According to PBEsol, Pb substituting for Ag in Ag2IrF6 (P-31m) (1 in 6) has a mean density of states in a window of roughly ±0.4 eV centred on E_F of 0.651 states/eV per atom, a spin polarization near E_F of -33.36 %, a total magnetic moment per cell of 1.998 Bohr magnetons and a maximum spin magnetic moment on a single atom of 0.362 Bohr magnetons.
At the r²SCAN+D3(BJ) level, S-site Sb (Sb_S) (site 1 of 4) in MoNb₂S₈V (P6̄m2) (3.12% Sb) shows a mean density of states in a window of roughly ±0.4 eV centred on E_F of 0.332 states/eV per atom, a spin polarization near E_F of -20.85 %, a total magnetic moment per cell of 7.068 Bohr magnetons and a maximum spin magnetic moment on a single atom of 1.002 Bohr magnetons.
According to HISS, vanadium-site Ta (Ta_V) in As₂Rb₂V (Ibam) (1 in 6) (remark: doubtful: the cells may be in different spin or electronic states, so their differences needn't come from the stated change) has a computed largest spacing between adjacent energy levels near the Fermi level of 0.336 eV, a computed ε(lowest unoccupied) − ε(highest occupied) of 0.336 eV and a maximum spin magnetic moment on a single atom of 1.836 Bohr magnetons.
According to HSE06, the (100) surface of VGa3 (I4/mmm) (3.7 Å film) (remark: doubtful) has a spin polarization near E_F of -16.51 %.